Computed values

## bare Si(001)-(2×1) surface, biaxial strain +1.5%, reaction Bi (second layer) + Si (top layer) → Bi (top layer) + Si (second layer) (direct exchange between the top two layers; the two bonded atoms swap places directly, with no adatom or vacancy to help), periodic surface cell, 2.44 nm²
HSE06-D3(BJ)//r2SCAN+rVV10 results
remark: not checked against measurements; a bare dimer is flat rather than buckled in some state; its electronic state is in doubt; on this stretched face a flat dimer may be lower
activation barrier from an intermediate: 0.92 eV
reverse reaction barrier: 2.03 eV

## Zr2Al2O7 (amorphous), reaction Al-O + H2 → Al-H + H-O of one molecule with one Al-O bond, one representative site: d(Al–O) = 1.73 Å, attacked Al neighbors 4 O, leaving O neighbors 2 Al + 1 Zr, ∠Al–O–X = 117°, 130° from this bond
r2SCAN+rVV10 results
remark: barely checked against measurements; a learned potential made the glass; other bonds change too; probably about 0.2 eV too low, to judge by coupled cluster on molecules; the search is unsure in glasses with a metal; includes the molecule's move from another atom, where it may react more easily; the attacked bond doesn't fully break
activation barrier ΔE‡ referenced to the molecule's most stable precursor state at the bond: 0.97 eV

## hydrogen-passivated Si0.5Ge0.5(100)-2×1 surface with a single H bonded to every dimer atom, etch step (*Ge)2(*SiH)Ge• + CH2F2(g) → (*Ge)2(*SiH)GeF + CH2F(g) (the dangling bond taking F from CH2F2), supercell cross-section 1.22 nm²
HSE06-D3(BJ)//r2SCAN+rVV10 with a ωB97M-V cluster correction results
remark: r2SCAN+rVV10 missed its lab check on barriers; one random arrangement of the alloy; semilocal DFT tends to lower or remove radicals' barriers
E_act (adsorbed reactants → TS): 1.65 eV
TS energy relative to isolated reactants: 1.46 eV
E(TS) − E(adsorbed products): 1.27 eV
overall barrier height (greatest energy of any state above any preceding one, desorption steps included): 1.65 eV

## H-precovered InN(0001), reaction Ga(CH3)3(g) + H* → Ga(CH3)2* + CH4(g) (exchange with a surface group; the molecule's C atom bonds to the surface group's H atom, and the rest of the molecule stays on the surface) at a surface In atom, H-covered to 0.75 monolayer, 1.30 nm² periodic surface cell
rev-vdW-DF2//r2SCAN+rVV10 results
remark: not checked against measurements; the barrier may be largely the molecule's release from another site
barrier height referenced to the adsorbed state: 1.11 eV
ETS relative to separated reactants: 0.27 eV
reverse activation barrier measured from the adsorbed final state: 1.84 eV

## hydroxylated α-Al2O3(0001), with 15.3 bridging OH per nm², reaction O-H* + (O)2WF4* → (O)3WF3* + HF (later ligand exchange; following O-H* + WF6 → O-WF5* + HF and then O-H* + O-WF5* → (O)2WF4* + HF; the grafted W is bonded to two O and one OH of the surface), 1.37 nm² cell
r2SCAN+rVV10 results
remark: this method missed its lab check on barriers
barrier height ΔE‡: 0.73 eV
E(TS) − E(adsorbed products): 0.22 eV
overall kinetic barrier (largest E_later − E_earlier over all pairs of states, counting desorption): 1.06 eV

## LaF3(0001) surface, ligand transfer F* + SiI4 → I* + SiFI3, which hands I to a top La atom (originally bonded to 9 F), 1.33 nm^2 surface supercell
ωB97M-V//r2SCAN+rVV10 results
remark: r2SCAN+rVV10 missed its lab check on barriers; other bonds change too
E(TS) − E(adsorbed state): 0.43 eV
transition state energy with respect to the separated reactants: -0.41 eV
reverse reaction barrier with the products still adsorbed: 1.30 eV
overall barrier height with desorption, max(Ej − Ei) for state j after state i: 0.91 eV

## bare InAs(111)B surface in its (2×2) phase, reaction PH2C(CH3)3(g) → PHC(CH3)3* + H* (dissociative adsorption) at two atoms of one trimer (bare As and bare As), periodic surface cell, 1.92 nm²
r2SCAN+rVV10 results
remark: this method missed its lab check on barriers; a lower path may exist
barrier height referenced to the adsorbed state: 1.39 eV
ETS relative to separated reactants: 0.96 eV
reverse reaction barrier: 1.26 eV
overall activation energy, largest rise from any state to a later one: 1.39 eV

## clean GaN(000-1)-2×2 with Ga adatoms, reaction NH2N(CH3)2(g) → NH2* + N(CH3)2* (dissociative adsorption; NH2 goes to the N rest atom and N(CH3)2 to the Ga adatom) at an adatom and the nearest rest atom (bare Ga and bare N), 1.05 nm² cell
r2SCAN+rVV10 results
remark: this method missed its lab check on barriers
barrier height referenced to the adsorbed state: 1.54 eV
ETS relative to separated reactants: -0.58 eV
reverse reaction barrier: 2.03 eV

## α-quartz SiO2(10-10) with 7.6 vicinal silanols per nm², reaction O-H* + Si2Cl6 → O-Si(SiCl3)Cl2* + HCl (first ligand exchange; SiCl3 = trichlorosilyl), slab area 1.31 nm² per cell
rev-vdW-DF2//r2SCAN+rVV10 results
remark: r2SCAN+rVV10 missed its lab check on barriers
E_act (adsorbed reactants → TS): 0.68 eV
TS energy relative to isolated reactants: 0.19 eV
E(TS) − E(adsorbed products): 0.44 eV
overall kinetic barrier (largest E_later − E_earlier over all pairs of states, counting desorption): 0.68 eV

## β-Si3N4(0001) slab with 6.0 NH2 and 6.0 NH surface sites per nm², reaction N-SiHCl2* + NH2 → N-SiCl2* + NH3 (hydrogen abstraction by a radical; following N-H* + SiHCl3 → N-SiHCl2* + HCl; the grafted Si is bonded to one NH of the surface), slab area 1.50 nm² per cell
rev-vdW-DF2//r2SCAN+rVV10 results
remark: not checked against measurements
E_act (adsorbed reactants → TS): -0.03 eV
TS energy relative to isolated reactants: -0.28 eV
E(TS) − E(adsorbed products): 0.96 eV
overall kinetic barrier (largest E_later − E_earlier over all pairs of states, counting desorption): 0.24 eV

## (110)-oriented silicon in which every top surface atom carries one H atom, etch step (*Si)Si(OH)3 + H2O(g) + NH3(g) → *SiH + NH3(g) + Si(OH)4(g) (H2O breaking the last Si-Si back bond, with NH3 as the proton's relay; once the site has reacted with 2 H2O), supercell cross-section 1.25 nm²
r2SCAN+rVV10 results
remark: this method missed its lab check on barriers; a higher saddle may lie on the way; the saddle covers only a later part of the step
energy barrier measured from the path's initial state: 0.81 eV
TS energy relative to isolated reactants: -1.07 eV

## Co(0001) with 4.8×10¹⁴ cm⁻² Cl adsorbed on the terrace, etch step *CoCl + *Cl → CoCl2(g) (the Co is an adatom, and takes Cl from the terrace), 0.84 nm^2 surface supercell
rev-vdW-DF2//r2SCAN+rVV10 results
remark: not checked against measurements; a lower path may exist; the saddle may be that of another motion
E_act: 0.19 eV
reverse reaction barrier with the products still adsorbed: 0.33 eV

## GeSe2 (amorphous), reaction Ge-Se + HCl → Ge-Cl + H-Se of one molecule with one Ge-Se bond, bond with the minimum transition-state energy among those sampled
rev-vdW-DF2 on r2SCAN+rVV10 geometries results
remark: barely checked against measurements; a learned potential made the glass; probably about 0.2 eV too low, to judge by coupled cluster on molecules
activation barrier ΔE‡ referenced to the molecule's most stable precursor state at the bond: 0.57 eV

## H-covered AlN(0001), reaction B(C2H5)3(g) + H* → B(C2H5)2* + C2H6(g) (exchange with a surface group; the molecule's C atom bonds to the surface group's H atom, and the rest of the molecule stays on the surface) at a surface Al atom, H on three top atoms in four, 1.00 nm² cell
rev-vdW-DF2//r2SCAN+rVV10 results
remark: not checked against measurements
E_act (adsorbed reactants → TS): 1.26 eV
TS energy relative to isolated reactants: 0.31 eV
E(TS) − E(adsorbed products): 0.95 eV
overall kinetic barrier (largest E_later − E_earlier over all pairs of states, counting desorption): 1.26 eV

## bare p(2×2) reconstruction of Ge(100), dimers buckled, reaction N2H4 → NHNH2* + H* (dissociative adsorption), periodic surface cell, 1.28 nm²
rev-vdW-DF2//r2SCAN+rVV10 results
remark: r2SCAN+rVV10 missed its lab check on barriers
barrier height referenced to the adsorbed state: 1.17 eV
ETS relative to separated reactants: -0.01 eV
reverse reaction barrier: 0.68 eV

## (100) surface of β-ZrF4 with one ZrF4 unit added, ligand transfer F* + AlCl(CH3)2 → Cl* + AlF(CH3)2, which hands Cl to the added Zr atom (originally bonded to 6 F; already with 1 Cl in place of as many F), 1.54 nm^2 surface supercell
RPBE//r2SCAN+rVV10 results
remark: r2SCAN+rVV10 missed its lab check on barriers; a lower path may exist
E(TS) − E(adsorbed state): 0.66 eV
transition state energy with respect to the separated reactants: 0.06 eV
reverse reaction barrier with the products still adsorbed: 0.55 eV

## fluorinated (-111) facet of m-ZrO2 carrying 18.0 F per square nanometre, ligand transfer F* + SiCl3(CH3) → Cl* + SiFCl2(CH3), which hands Cl to a top Zr atom (originally bonded to 5 F and 3 O), 1.33 nm^2 surface supercell
rev-vdW-DF2//r2SCAN+rVV10 results
remark: r2SCAN+rVV10 missed its lab check on barriers; a higher saddle may lie on the way; the starting site has a lower form; the surface is metastable, as it has a lower form
E(TS) − E(adsorbed state): 0.95 eV
transition state energy with respect to the separated reactants: 0.55 eV
reverse reaction barrier with the products still adsorbed: 0.54 eV
overall barrier height with desorption, max(Ej − Ei) for state j after state i: 0.95 eV

## bare TiN(100), reaction Ta(NMe2)5 → Ta(NMe2)4* + NMe2* (dissociative adsorption), 1.16 nm² cell
rev-vdW-DF2//r2SCAN+rVV10 results
remark: r2SCAN+rVV10 missed its lab check on barriers; crowded by its periodic images; its electronic state is in doubt; the path was followed in a higher electronic state
barrier height referenced to the adsorbed state: 0.46 eV
ETS relative to separated reactants: -1.00 eV
reverse reaction barrier: 0.16 eV
overall activation energy, largest rise from any state to a later one: 0.46 eV

## zinc blende ZnS(110), unpassivated, etch step (*Cl)(*SH)2ZnCl → the surface without it + ZnCl2(g) (ZnCl2 leaving; once the site has reacted with 2 HCl), 1.22 nm^2 surface supercell
rev-vdW-DF2//r2SCAN+rVV10 results
remark: not checked against measurements; no saddle was found
E_act: 0.95 eV

## LiF(100) surface, ligand transfer F* + B(NMe2)3 → NMe2* + BF(NMe2)2, which hands NMe2 to a top Li atom (originally bonded to 5 F), 1.18 nm^2 surface supercell
r2SCAN+rVV10 results
remark: this method missed its lab check on barriers; a lower path may exist; a surface atom is also pulled from its site; the saddle may be that of another motion
E(TS) − E(adsorbed state): 2.92 eV
transition state energy with respect to the separated reactants: 2.37 eV
reverse reaction barrier with the products still adsorbed: 0.08 eV

## amorphous SiOₓ with x = 1.75 (modelled as Si40O70), reaction Si-Si + HBr → Si-Br + H-Si of one molecule with one Si-Si bond, at the bond with the lowest transition state found
r2SCAN+rVV10 results
remark: barely checked against measurements; the glass is a bond-switching model; probably about 0.2 eV too low, to judge by coupled cluster on molecules
activation barrier ΔE‡ referenced to the molecule's most stable precursor state at the bond: 1.18 eV

## bare Si(001)-(2×1) surface, biaxial strain −3.0%, reaction In (adatom) + Si (top layer) → In (top layer) + Si (adatom) (an adatom's exchange into the top layer), periodic surface cell, 2.22 nm²
RPBE//r2SCAN+rVV10 results
remark: not checked against measurements
forward activation energy, maximum minimum-to-transition-state rise: 1.56 eV
activation energy of the reverse step, largest rise from a minimum to a saddle: 0.46 eV

## Si42C10O64 model of amorphous silicon oxycarbide containing 9 at.% carbon and no hydrogen, reaction Si-C + HCl → Si-Cl + H-C of one molecule with one Si-C bond, bond with the minimum transition-state energy among those sampled
r2SCAN on r2SCAN+rVV10 geometries results
remark: barely checked against measurements; the glass is a bond-switching model; probably about 0.2 eV too low, to judge by coupled cluster on molecules
activation barrier ΔE‡ referenced to the molecule's most stable precursor state at the bond: 1.47 eV

## clean GaAs(110), reaction SiH4(g) → SiH3* + H* (dissociative adsorption; SiH3 goes to the As atom and H to the Ga atom) at two top atoms that face each other across a trough (bare Ga and bare As), 1.35 nm² cell
ωB97M-V//r2SCAN+rVV10 results
remark: r2SCAN+rVV10 missed its lab check on barriers
barrier height referenced to the adsorbed state: 0.66 eV
ETS relative to separated reactants: 0.27 eV
reverse reaction barrier: 0.55 eV
overall activation energy, largest rise from any state to a later one: 0.66 eV